Computed values

* orthorhombic BaLaSiO3N in Pnma: r2SCAN meta-GGA K_0 99 GPa
* triclinic strontium tin arsenide Sr7Sn10As12 in P-1: r2SCAN+rVV10 calculated minimum direct energy gap 0.15 eV
* cubic ruthenium zirconium silicide Ru2ZrSi in Fm-3m, (3 3 1) slab: r2SCAN meta-GGA surface formation energy 2.53 J/m^2
* trigonal sodium cobalt nitride Na2CoN in P-3m1: r2SCAN meta-GGA mass density 3.15 g/cm3, formation energy ΔE_cp relative to the most competing phases -50 meV/atom, E_coh per atom 3.04 eV atom⁻¹
* monoclinic magnesium molybdenum nitride Mg2MoN3 in C2/m: r2SCAN meta-GGA G 138 GPa, Young's modulus (Y) 331 GPa
* rhombohedral Zr5CN4 in R-3m: DFT-LDA average volume per atom 11.8 Å³ per atom
* triclinic radium tin oxide RaSn2O5 in P-1: HSE06 hybrid DFT formation energy from the elements -1.97 eV atom⁻¹
* tetragonal potassium lithium copper telluride K2LiCuTe2 in P-4m2: HSE06+D3 calculated minimum direct energy gap 2.36 eV, calculated electronic band gap E_g with SOC included 2.14 eV, mass density 4.30 g/cm3, formation energy ΔE_cp relative to the most competing phases 10 meV/atom
* tetragonal copper aluminum telluride CuAlTe2 in I-42d: r2SCAN+rVV10 average volume per atom 27.0 Å³ per atom
* orthorhombic CsAlGeO4 in Pna2_1: HSE06 hybrid DFT calculated minimum direct energy gap 5.75 eV, calculated electronic band gap E_g with SOC included 5.75 eV
* orthorhombic ordered SrGe0.5Si0.5 in Amm2: r2SCAN+rVV10 net magnetization 0.00 Bohr magnetons per atom
* monoclinic Ni2Pd3Te5Se5 in Cm: r2SCAN+rVV10 average volume per atom 21.2 Å³ per atom